Calculated properties

At the harmonic transition-state theory on rev-vdW-DF2 level, the reaction OH* → H* + O* on Ni-terminated δ-Ni2Si(100) (axes b < a < c) precovered with 13.4 Si per nm² (1.05 nm² cell) (remark: this method missed its lab check on clean surfaces' barriers; the surface itself rearranges; the barrier may be too high, as the path starts above the reactants' lowest state) shows a base-10 logarithm of the forward reaction rate constant in s⁻¹ at 200 °C of 3.5, a base-10 logarithm of the forward reaction rate constant in s⁻¹ at 300 °C of 5.0, a base-10 logarithm of the forward reaction rate constant in s⁻¹ at 400 °C of 6.1 and a log10 of the site-normalized backward rate constant in s⁻¹ at unit coverages, 300 °C of -1.3.
At the harmonic transition-state theory on r²SCAN+rVV10//rev-vdW-DF2 level, the reaction Ru(cymene)(chd)* → Ru(cyclo[C(CH(CH3)2)CHCHC(CH2)CHCH])(chd)* + H* on Ru(0001) precovered with 7.5 O per nm² (1.59 nm² cell, chd: 1,3-cyclohexadiene, cymene: p-cymene) (remark: the same calculation in rev-vdW-DF2 missed its lab check on clean surfaces' barriers; includes a transfer of charge that depends on the cell, and is probably overstated; may be too fast, as any rise to the separated fragments isn't counted) shows a base-10 logarithm of the forward reaction rate constant in s⁻¹ at 200 °C of 8.0, a base-10 logarithm of the forward reaction rate constant in s⁻¹ at 300 °C of 8.8 and a base-10 logarithm of the forward reaction rate constant in s⁻¹ at 400 °C of 9.3.
At the harmonic transition-state theory on RPBE//rev-vdW-DF2 level, the reaction SiH3N(CH3)2* → SiH2N(CH3)2* + H* on Ni/Si-terminated NiSi(111) precovered with 1.9 acac per nm² (1.54 nm² cell, acac: acetylacetonate) (remark: an adsorbed state may be short-lived; the saddle has no imaginary mode on a rigid slab; may be too fast, as any rise to the separated fragments isn't counted; the reactant is unbound in this method, so this means little) shows a base-10 logarithm of the forward reaction rate constant in s⁻¹ at 200 °C of 7.1, a base-10 logarithm of the forward reaction rate constant in s⁻¹ at 300 °C of 8.0 and a base-10 logarithm of the forward reaction rate constant in s⁻¹ at 400 °C of 8.6.
At the harmonic transition-state theory on r²SCAN+rVV10//rev-vdW-DF2 level, the reaction MoO2(acac)2* → MoO2(acac)* + acac* on Mo(110) precovered with 4.6 NH per nm² (1.75 nm² cell, acac: acetylacetonate) (remark: the same calculation in rev-vdW-DF2 missed its lab check on clean surfaces' barriers; only an estimate, as no saddle converged; may be too fast, as any rise to the separated fragments isn't counted) shows a base-10 logarithm of the forward reaction rate constant in s⁻¹ at 200 °C of -3.8, a base-10 logarithm of the forward reaction rate constant in s⁻¹ at 300 °C of -0.7, a base-10 logarithm of the forward reaction rate constant in s⁻¹ at 400 °C of 1.5 and a log10 of the probability of reaction per impinging gas molecule at 300 °C, provided the layer does not block it of 0.0.
At the harmonic transition-state theory on r²SCAN+rVV10//rev-vdW-DF2 level, the reaction Si2Cl6* → 2 SiCl3* on Co/Si-terminated CoSi(100) precovered with 2.6 acac per nm² (1.56 nm² cell, acac: acetylacetonate) (remark: the same calculation in rev-vdW-DF2 missed its lab check on clean surfaces' barriers; a lower path, on which other bonds change too, may exist; the slab's lower magnetic state isn't used; may be too fast, as any rise to the separated fragments isn't counted) shows a base-10 logarithm of the forward reaction rate constant in s⁻¹ at 200 °C of -13.9, a base-10 logarithm of the forward reaction rate constant in s⁻¹ at 300 °C of -9.4, a base-10 logarithm of the forward reaction rate constant in s⁻¹ at 400 °C of -6.3 and a log10 of the probability of reaction per impinging gas molecule at 300 °C, provided the layer does not block it of -22.0.
According to harmonic transition-state theory on rev-vdW-DF2, PF3* dissociation to PF2* + F* on the RuAl(110) surface exposing both Al and Ru (remark: this method missed its lab check on barriers) has a base-10 logarithm of the forward reaction rate constant in s⁻¹ at 200 °C of 6.7, a base-10 logarithm of the forward reaction rate constant in s⁻¹ at 300 °C of 7.8, a base-10 logarithm of the forward reaction rate constant in s⁻¹ at 400 °C of 8.6, a log10 of the site-normalized backward rate constant in s⁻¹ at unit coverages, 300 °C of 2.9 and a common logarithm of the reaction probability per molecule striking the surface from the gas at 300 °C of 0.0.
At the harmonic transition-state theory on rev-vdW-DF2 level, SiHBr2(ads) → SiHBr(ads) + Br(ads) on HfSi(210) (Si termination, b < c < a setting) (remark: this method missed its lab check on barriers) shows a base-10 logarithm of the forward reaction rate constant in s⁻¹ at 200 °C of 12.0, a base-10 logarithm of the forward reaction rate constant in s⁻¹ at 300 °C of 12.1, a base-10 logarithm of the forward reaction rate constant in s⁻¹ at 400 °C of 12.2 and a log10 of the site-normalized backward rate constant in s⁻¹ at unit coverages, 300 °C of 9.4.
At the harmonic transition-state theory on rev-vdW-DF2 level, conversion of the ring species cyclo[C(CH3)CH2CH2CH2CH]* to cyclo[C(CH3)CH2CH2CHCH]* with release of H* onto Ir(100) (remark: this method missed its lab check on barriers) shows a base-10 logarithm of the forward reaction rate constant in s⁻¹ at 200 °C of 9.9, a base-10 logarithm of the forward reaction rate constant in s⁻¹ at 300 °C of 10.4, a base-10 logarithm of the forward reaction rate constant in s⁻¹ at 400 °C of 10.8, a log10 of the site-normalized backward rate constant in s⁻¹ at unit coverages, 300 °C of 5.4 and a common logarithm of the reaction probability per molecule striking the surface from the gas at 300 °C of 0.0.
At the harmonic transition-state theory on r²SCAN+rVV10//rev-vdW-DF2 level, the reaction Cu(hfac)(vtms)* + H* → Cu(vtms)* + Hhfac* on Al/Cu-terminated η2-CuAl(001) (axes b < c < a) (Hhfac: hexafluoroacetylacetone (enol), hfac: hexafluoroacetylacetonate, vtms: vinyltrimethylsilane, SiC5H12) (remark: the same calculation in rev-vdW-DF2 missed its lab check on barriers; the saddle is only one stage's, and another may be higher; DFT didn't follow the whole path) shows a log10 k_fwd (s⁻¹ per site, unit coverages) at 200 °C of -2.0, a log10 k_fwd (s⁻¹ per site, unit coverages) at 300 °C of 0.6, a log10 k_fwd (s⁻¹ per site, unit coverages) at 400 °C of 2.4 and a log10 of the site-normalized backward rate constant in s⁻¹ at unit coverages, 300 °C of 1.1.
At the harmonic transition-state theory on rev-vdW-DF2 level, the reaction MoI* → Mo* + I* on Mo/Si-terminated tetragonal MoSi2(110) (remark: this method missed its lab check on barriers) shows a base-10 logarithm of the forward reaction rate constant in s⁻¹ at 200 °C of 5.2, a base-10 logarithm of the forward reaction rate constant in s⁻¹ at 300 °C of 6.5, a base-10 logarithm of the forward reaction rate constant in s⁻¹ at 400 °C of 7.4 and a log10 of the site-normalized backward rate constant in s⁻¹ at unit coverages, 300 °C of 11.5.
According to harmonic transition-state theory on rev-vdW-DF2, the reaction Rh(cod)(Cp)* → Rh(Cp)* + cod* on Rh(111) precovered with 1.3 (Cp) per nm² (1.57 nm² cell, cod: 1,5-cyclooctadiene) (remark: this method missed its lab check on clean surfaces' barriers; DFT didn't follow the whole path; may be too fast, as any rise to the separated fragments isn't counted) has a base-10 logarithm of the forward reaction rate constant in s⁻¹ at 200 °C of -2.9, a base-10 logarithm of the forward reaction rate constant in s⁻¹ at 300 °C of 0.0, a base-10 logarithm of the forward reaction rate constant in s⁻¹ at 400 °C of 2.1 and a log10 of the probability of reaction per impinging gas molecule at 300 °C, provided the layer does not block it of -7.4.
At the harmonic transition-state theory on optB88-vdW//rev-vdW-DF2 level, the reaction RhF6* → RhF5* + F* on Al/Rh-terminated RhAl(110) precovered with 4.0 C2H5 per nm² (1.01 nm² cell) (remark: the same calculation in rev-vdW-DF2 missed its lab check on clean surfaces' barriers; the layer rearranges into a higher form than its reference, and a lower one may exist; an adsorbed state may be short-lived; it may split as it lands; may be too fast, as any rise to the separated fragments isn't counted) shows a base-10 logarithm of the forward reaction rate constant in s⁻¹ at 200 °C of 12.5, a base-10 logarithm of the forward reaction rate constant in s⁻¹ at 300 °C of 12.6 and a base-10 logarithm of the forward reaction rate constant in s⁻¹ at 400 °C of 12.6.
According to harmonic transition-state theory on r²SCAN+rVV10//rev-vdW-DF2, the elementary step SiH4* → SiH3* + H* on the Cl-precovered (6.3 per nm²) Si-terminated PtSi(011) surface, axes b < a < c (A = 1.58 nm²) (remark: the same calculation in rev-vdW-DF2 missed its lab check on clean surfaces' barriers; the surface itself rearranges) has a base-10 logarithm of the forward reaction rate constant in s⁻¹ at 200 °C of 6.5, a base-10 logarithm of the forward reaction rate constant in s⁻¹ at 300 °C of 7.2, a base-10 logarithm of the forward reaction rate constant in s⁻¹ at 400 °C of 7.6, a log10 of the site-normalized backward rate constant in s⁻¹ at unit coverages, 300 °C of 7.5 and a log10 of the probability of reaction per impinging gas molecule at 300 °C, provided the layer does not block it of -5.5.
At the harmonic transition-state theory on r²SCAN+rVV10//rev-vdW-DF2 level, HfNI3* + H* → HfNI2* + HI* on HfN(100) (Hf/N termination) (remark: the same calculation in rev-vdW-DF2 missed its lab check on barriers; freeing the products takes more than this barrier; a much lower path may exist; the path's real top is probably higher; only an estimate, as no saddle converged; a reactant or product has no intact minimum) shows a log10 k_fwd (s⁻¹ per site, unit coverages) at 200 °C of -16.7, a log10 k_fwd (s⁻¹ per site, unit coverages) at 300 °C of -11.5 and a log10 k_fwd (s⁻¹ per site, unit coverages) at 400 °C of -7.9.
According to harmonic transition-state theory on RPBE//rev-vdW-DF2, the reaction Co(iPr-amd)2* → Co(CH3CH(CH3)NC(CH2)NCH(CH3)CH3)(iPr-amd)* + H* on Si-terminated CoSi2(111) precovered with 16.1 Si per nm² (1.49 nm² cell, iPr-amd: N,N'-diisopropylacetamidinate) (remark: may be too fast, as any rise to the separated fragments isn't counted; may be bound too weakly, as this method favours another spin; the reactant is unbound in this method, so this means little) has a base-10 logarithm of the forward reaction rate constant in s⁻¹ at 200 °C of 9.8, a base-10 logarithm of the forward reaction rate constant in s⁻¹ at 300 °C of 10.4 and a base-10 logarithm of the forward reaction rate constant in s⁻¹ at 400 °C of 10.9.
At the harmonic transition-state theory on optB88-vdW//rev-vdW-DF2 level, the reaction ZrHBr3* + H* → ZrBr3* + H2* on Al-terminated D023-ZrAl3(110) (remark: the same calculation in rev-vdW-DF2 missed its lab check on barriers; only an estimate, as no saddle converged) shows a log10 k_fwd (s⁻¹ per site, unit coverages) at 200 °C of -3.3, a log10 k_fwd (s⁻¹ per site, unit coverages) at 300 °C of -0.4, a log10 k_fwd (s⁻¹ per site, unit coverages) at 400 °C of 1.6 and a log10 of the site-normalized backward rate constant in s⁻¹ at unit coverages, 300 °C of 4.9.
According to harmonic transition-state theory on RPBE//rev-vdW-DF2, the surface reaction AlHI* → AlI* + H* on the Al-terminated γ-TiAl(110) surface (remark: no saddle, as the path falls straight to the products) has a base-10 logarithm of the forward reaction rate constant in s⁻¹ at 200 °C of 10.0, a base-10 logarithm of the forward reaction rate constant in s⁻¹ at 300 °C of 10.4, a base-10 logarithm of the forward reaction rate constant in s⁻¹ at 400 °C of 10.7 and a log10 of the site-normalized backward rate constant in s⁻¹ at unit coverages, 300 °C of 6.4.
At the harmonic transition-state theory on optB88-vdW//rev-vdW-DF2 level, the reaction SiH4* → SiH3* + H* on Si-terminated IrSi(011) (axes b < a < c) precovered with 2.5 CH2CHCH2 per nm² (1.57 nm² cell) (remark: the same calculation in rev-vdW-DF2 missed its lab check on clean surfaces' barriers) shows a base-10 logarithm of the forward reaction rate constant in s⁻¹ at 200 °C of 9.2, a base-10 logarithm of the forward reaction rate constant in s⁻¹ at 300 °C of 9.4, a base-10 logarithm of the forward reaction rate constant in s⁻¹ at 400 °C of 9.6 and a log10 of the site-normalized backward rate constant in s⁻¹ at unit coverages, 300 °C of -3.3.
At the harmonic transition-state theory on r²SCAN+rVV10//rev-vdW-DF2 level, the reaction Ni(EtCp)2* → Ni(cyclo[C(CHCH3)CHCHCHCH])(EtCp)* + H* on Al/Ni-terminated NiAl(110) precovered with 7.3 CH3 per nm² (A = 1.64 nm²) (remark: the same calculation in rev-vdW-DF2 missed its lab check on clean surfaces' barriers; may be too fast, as any rise to the separated fragments isn't counted) shows a base-10 logarithm of the forward reaction rate constant in s⁻¹ at 200 °C of -0.7, a base-10 logarithm of the forward reaction rate constant in s⁻¹ at 300 °C of 1.7, a base-10 logarithm of the forward reaction rate constant in s⁻¹ at 400 °C of 3.3 and a log10 of the probability of reaction per impinging gas molecule at 300 °C, provided the layer does not block it of -10.2.
According to harmonic transition-state theory on RPBE//rev-vdW-DF2, bond scission in MoI4* yielding MoI3* + I* on Si-terminated Mo3Si(110) after adsorption of an additional 8.9 Si atoms nm⁻² (A = 1.35 nm²) (remark: may be too fast, as any rise to the separated fragments isn't counted) has a base-10 logarithm of the forward reaction rate constant in s⁻¹ at 200 °C of 11.3, a base-10 logarithm of the forward reaction rate constant in s⁻¹ at 300 °C of 11.5, a base-10 logarithm of the forward reaction rate constant in s⁻¹ at 400 °C of 11.6 and a common logarithm of the reaction probability per molecule striking the surface from the gas at 300 °C of -0.8.
According to harmonic transition-state theory on rev-vdW-DF2, the reaction Al(CH3CH(CH2)CH3)2(dmap)* → Al(CH3CH(CH2)CH3)2* + dmap* on Al/Cu-terminated θ-CuAl2(101) (dmap: 1-dimethylamino-2-propoxide) (remark: this method missed its lab check on barriers; the surface itself rearranges; DFT didn't follow the whole path) has a base-10 logarithm of the forward reaction rate constant in s⁻¹ at 200 °C of 2.2, a base-10 logarithm of the forward reaction rate constant in s⁻¹ at 300 °C of 4.2, a base-10 logarithm of the forward reaction rate constant in s⁻¹ at 400 °C of 5.5, a log10 of the site-normalized backward rate constant in s⁻¹ at unit coverages, 300 °C of 3.3 and a common logarithm of the reaction probability per molecule striking the surface from the gas at 300 °C of -0.8.
At the harmonic transition-state theory on rev-vdW-DF2 level, the reaction WCp2* + O* → W(Cp)* + cyclo[CH(O)CHCHCHCH]* on W(110) (remark: this method missed its lab check on barriers; an adsorbate's ring lies on the surface, and has nearly left its metal; the saddle is only one stage's, and another may be higher; DFT didn't follow the whole path) shows a log10 k_fwd (s⁻¹ per site, unit coverages) at 200 °C of -12.5, a log10 k_fwd (s⁻¹ per site, unit coverages) at 300 °C of -8.1 and a log10 k_fwd (s⁻¹ per site, unit coverages) at 400 °C of -5.0.
At the harmonic transition-state theory on r²SCAN+rVV10//rev-vdW-DF2 level, the step in which adsorbed Al(C2H5)2 and adsorbed NiCl2 react to give adsorbed Al(C2H5)2Cl and adsorbed NiCl on Al-terminated Ni2Al3(10-11) (remark: the same calculation in rev-vdW-DF2 missed its lab check on barriers; the saddle is only one stage's, and another may be higher; DFT didn't follow the whole path) shows a log10 k_fwd (s⁻¹ per site, unit coverages) at 200 °C of 4.7, a log10 k_fwd (s⁻¹ per site, unit coverages) at 300 °C of 6.2, a log10 k_fwd (s⁻¹ per site, unit coverages) at 400 °C of 7.3 and a log10 of the site-normalized backward rate constant in s⁻¹ at unit coverages, 300 °C of 7.3.
At the harmonic transition-state theory on optB88-vdW//rev-vdW-DF2 level, the reaction Zr(CH3O)(MeCp)2(CH3)* + H* → Zr(MeCp)2(CH3)* + CH3OH* on Si-terminated ZrSi2(021) (axes c < a < b) (remark: the same calculation in rev-vdW-DF2 missed its lab check on barriers; only an estimate, as no saddle converged) shows a log10 k_fwd (s⁻¹ per site, unit coverages) at 200 °C of -10.6, a log10 k_fwd (s⁻¹ per site, unit coverages) at 300 °C of -6.5, a log10 k_fwd (s⁻¹ per site, unit coverages) at 400 °C of -3.6 and a log10 of the site-normalized backward rate constant in s⁻¹ at unit coverages, 300 °C of 3.7.
According to harmonic transition-state theory on r²SCAN+rVV10//rev-vdW-DF2, the surface reaction SiHCl3_ad → SiCl3_ad + H_ad on Si-terminated NbSi2(10-12) in the presence of 5.2 coadsorbed I per nm² (A = 1.53 nm²) (remark: the same calculation in rev-vdW-DF2 missed its lab check on clean surfaces' barriers; the surface itself rearranges; may be too fast, as any rise to the separated fragments isn't counted) has a base-10 logarithm of the forward reaction rate constant in s⁻¹ at 200 °C of 2.0, a base-10 logarithm of the forward reaction rate constant in s⁻¹ at 300 °C of 3.8 and a base-10 logarithm of the forward reaction rate constant in s⁻¹ at 400 °C of 5.0.
At the harmonic transition-state theory on optB88-vdW//rev-vdW-DF2 level, the reaction TaCp2N* → TaCpN* + (Cp)* on N-terminated ε-TaN(10-11) (remark: the same calculation in rev-vdW-DF2 missed its lab check on barriers; an adsorbate's ring lies on the surface, and has nearly left its metal) shows a base-10 logarithm of the forward reaction rate constant in s⁻¹ at 200 °C of 10.7, a base-10 logarithm of the forward reaction rate constant in s⁻¹ at 300 °C of 11.1 and a base-10 logarithm of the forward reaction rate constant in s⁻¹ at 400 °C of 11.4.
According to harmonic transition-state theory on rev-vdW-DF2, Ti(CH3)Cl3* + H* → TiCl3* + CH4* on Ti5Si3(0001) (Si/Ti termination) (remark: this method missed its lab check on barriers; the program warned about an electronic state; a much lower path may exist) has a log10 k_fwd (s⁻¹ per site, unit coverages) at 200 °C of -7.4, a log10 k_fwd (s⁻¹ per site, unit coverages) at 300 °C of -3.8, a log10 k_fwd (s⁻¹ per site, unit coverages) at 400 °C of -1.3 and a log10 of the site-normalized backward rate constant in s⁻¹ at unit coverages, 300 °C of -6.0.
According to harmonic transition-state theory on r²SCAN+rVV10//rev-vdW-DF2, SiH2Br(a) → SiHBr(a) + H(a) on the Si-terminated (110) face of Mo5Si3 (remark: the same calculation in rev-vdW-DF2 missed its lab check on barriers) has a base-10 logarithm of the forward reaction rate constant in s⁻¹ at 200 °C of 5.2, a base-10 logarithm of the forward reaction rate constant in s⁻¹ at 300 °C of 6.6, a base-10 logarithm of the forward reaction rate constant in s⁻¹ at 400 °C of 7.7 and a log10 of the site-normalized backward rate constant in s⁻¹ at unit coverages, 300 °C of 5.5.
According to harmonic transition-state theory on optB88-vdW//rev-vdW-DF2, the reaction Al(EtCp)Cl* → Al(EtCp)* + Cl* on Al/Co-terminated CoAl(110) (remark: the same calculation in rev-vdW-DF2 missed its lab check on barriers; an adsorbate's ring lies on the surface, and has nearly left its metal; the barrier may be too low, as DFT didn't follow the whole path) has a base-10 logarithm of the forward reaction rate constant in s⁻¹ at 200 °C of 2.6, a base-10 logarithm of the forward reaction rate constant in s⁻¹ at 300 °C of 4.3 and a base-10 logarithm of the forward reaction rate constant in s⁻¹ at 400 °C of 5.5.
At the harmonic transition-state theory on RPBE//rev-vdW-DF2 level, the Langmuir–Hinshelwood step cyclo[C(O)CCH2CH2CHCCH2CH2](a) + O(a) → cyclo[C(O)CCHCH2CHCCH2CH2](a) + OH(a) over Pt(111) shows a log10 k_fwd (s⁻¹ per site, unit coverages) at 200 °C of 3.0, a log10 k_fwd (s⁻¹ per site, unit coverages) at 300 °C of 4.8, a log10 k_fwd (s⁻¹ per site, unit coverages) at 400 °C of 6.0 and a log10 of the site-normalized backward rate constant in s⁻¹ at unit coverages, 300 °C of 0.5.